Li3YBi2Se6 (space group C2/m) / r2SCAN / m_e* (3° from c*) 3.2 m_e / electron effective mass perpendicular to that direction 0.32 m_e